First-principles data

Within optB88-vdW, hexagonal TaMo3As4 in P-6m2 (uniaxially strained by -1% along [0001]) is found to have a calculated energy gap of 0.00 eV.
Within rVV10, SnGe4SeTe4 in R3m (+2.4% biaxial strain in the (0001) plane, other dimensions held) is found to have a calculated energy gap of 0.71 eV.